DFT results

Within HSE06 + spin-orbit coupling, GaSb/Hg0.375Zn0.625Se0.625Te0.375 on GaSb(110) (remark: this method failed a lab check: barrier for electrons) is found to have a CBO (Hg<sub>0.375</sub>Zn<sub>0.625</sub>Se<sub>0.625</sub>Te<sub>0.375</sub> relative to GaSb) of -0.595 eV.
Within r2SCAN+rVV10, I4/mmm Hf3Te2(001) on P63/mmc Cr2AlC(0001) is found to have a work of separation per unit area of 1.90 J m⁻², a closest atomic contact across the interface of 2.47 Å and a contact potential difference of -0.632 eV.
Within r2SCAN+rVV10, tantalum oxynitride (100) [P2<sub>1</sub>/c] covered by bismuth oxyfluoride (001) [P4/nmm] is found to have a work of separation per unit area of 1.39 J m⁻², a closest atomic contact across the interface of 2.11 Å and an interfacial dipole of -1.49 eV.
a lithium orthotantalate (001) [C2/c]/magnesium sulfide (100) [Fm-3m] stack was studied in r2SCAN+rVV10 with HSE06 band edges, where its VBO (Li<sub>3</sub>TaO<sub>4</sub> relative to MgS) equals -2.36 eV and its CBO (Li<sub>3</sub>TaO<sub>4</sub> relative to MgS) equals -0.0364 eV.
Within r2SCAN+rVV10, Cu<sub>2</sub>HgSiTe<sub>4</sub>(001) [I-42m] covered by zirconium disulfide (0001) [P-3m1] is found to have a work of separation per unit area of 0.389 J m⁻², a closest atomic contact across the interface of 2.27 Å and an interfacial dipole of 0.909 eV.
Cr<sub>3</sub>C(001) [Pnma] covered by aluminum(111) [Fm-3m] was studied in r2SCAN+rVV10, where its work of separation per unit area equals 4.07 J m⁻², its closest atomic contact across the interface equals 2.44 Å and its contact potential difference equals -0.352 eV.
Within r2SCAN+rVV10 with HSE06 band edges, a hafnium oxide (111) [Fm-3m]/yttrium orthovanadate (100) [I4<sub>1</sub>/amd] stack is found to have a VBO (HfO<sub>2</sub> relative to YVO<sub>4</sub>) of 0.447 eV and a CBO (HfO<sub>2</sub> relative to YVO<sub>4</sub>) of 1.43 eV.
praseodymium(III) oxide (100) [Ia-3] covered by germanium selenide (001) [Pnma] was studied in r2SCAN+rVV10, where its work of separation per unit area equals 1.61 J m⁻², its closest atomic contact across the interface equals 1.76 Å and its interfacial dipole equals 4.79 eV.